Compound, Space group, Case, Functional, Net magnetic moment [μB per atom]
HfFeCoSi, P4_222, -, GGA-PBEsol, 0.21
YMn2Co2, I4/mmm, on the lattice of YTi2Co2, r²SCAN, 1.83
K2VBr6, Fm-3m, FM, HSE, 0.11
Ni5LiP, P4/mmm, +4.5% [110] uniaxial strain, r2SCAN+rVV10, 0.18